Simulation summary

Within r2SCAN, Co₃Fe₅Hf₂Sc₂ in P6̄m2 is found to have an E_form of -0.24 eV per atom.
The (111) surface of Ni3SiH in Pm-3m (no spin) was studied in r2SCAN, where its work function φ equals 4.91 eV.
GaCuNiSc(110) in F4̄3m (spin-restricted) was studied in r2SCAN, where its surface energy σ equals 1.42 J/m^2.
rocksalt MgO was studied in derived from diffusion Monte Carlo on cohesion (with LDA's fixed nodes) and from the RPA on formation and cohesion (on r²SCAN's orbitals), where its cohesive-energy deficit in the random-phase approximation (RPA) equals 0.16 eV per atom.
Within r²SCAN+rVV10, Al₅C₃ in P31m (spin-restricted) is found to have a density of 2.77 g/cm3 and an atomization energy per atom of 5.22 eV per atom.
Y2Fe3Ru in R-3m (double counting: fixed, bands: r2scan, kelvin: 600) was studied in r²SCAN+DMFT at 600 K with a fixed double counting, paramagnetic, where its charge gap of the paramagnetic DMFT solution equals 0.0 eV, its maximum persistent local moment μ_loc (one Cartesian component, paramagnetic DMFT) equals 1.13 μ_B and its largest equal-time local moment along one axis in DMFT equals 2.08 μ_B.
VHf₂N₄ in Fd3̄m was studied in r2SCAN, where its E_form equals -1.41 eV per atom.
Within HSE06, inverse spinel Al₂MgO₄ in P4₁22 (spin-restricted) is found to have a computed lowest direct bandgap of 7.09 eV and a density of 3.65 g/cm3. Measurements on Al2MgO4 (spinel, Fd-3m) find a density of 3.57 g/cm³ (polycrystal, Raytran spinel).
CrF₃ in P6₃22 was studied in r²SCAN+U+rVV10, where its computed lowest direct bandgap equals 3.75 eV.
Within r2SCAN, GaIr₂Fe₂Ti₂Ge in P4̄m2 is found to have a maximum on-site magnetic moment of 1.83 μ_B, a spontaneous magnetization of 0.00 T, a spin polarization ratio at the Fermi energy (absolute value) of 0.00 % and an energy of the lowest non-ferromagnetic order relative to the ferromagnetic state of -98 meV per magnetic atom.
Within r²SCAN+rVV10, Pd₂S in P4/mmm (spin-restricted) is found to have an E_form of -0.11 eV per atom.
Sn₂Mn₂O₅ in P1̄ was studied in r²SCAN+U+rVV10, where its volume equals 13.6 A^3/atom.
Ti2RuO7 in P42/mnm was studied in r²SCAN+rVV10, where its volume equals 11.1 A^3/atom.
Ru₂BaO₅ in P3m1 was studied in r2SCAN, where its volume equals 12.6 A^3/atom.
Co₂Si₃ in P3̄m1 was studied in r2SCAN, where its bulk modulus B0 equals 210 GPa.
Cr₅Te₈ in P3̄m1 was studied in r2SCAN, where its computed energy gap equals 0.00 eV.